Simulation summary

## Li3Ti4O8 (C2/m), Hf substituting for Ti (site 1 of 3), 12.5% Hf
r²SCAN results
a-axis lattice constant: 8.123 Å
lattice constant b: 8.386 Å
unit-cell parameter c: 5.772 Å
mean dopant-site bond length (CN = 6): 2.085 Å
change in average atomic volume: 2.268 %

## RuI3 (#193), Fe_Ru center, 1 in 6
r2SCAN+rVV10 results
a-axis lattice constant: 6.935 Å
unit-cell parameter c: 6.368 Å
mean dopant-site bond length (CN = 6): 2.744 Å
change in average atomic volume: 2.528 %